Computed values

* NaSbTe2 (Fdd2): HSE06 (remark: doubtful: the cells may differ in a second way, such as a distortion that only some of them made, so their differences needn't come from the stated change) energy per atom referenced to the C2/c atomic arrangement 2.641 meV/atom
* LuInCl6 (lutetium indium chloride) (C2, #5): r²SCAN+D3(BJ) energy per atom referenced to the C2/c atomic arrangement 6.599 meV/atom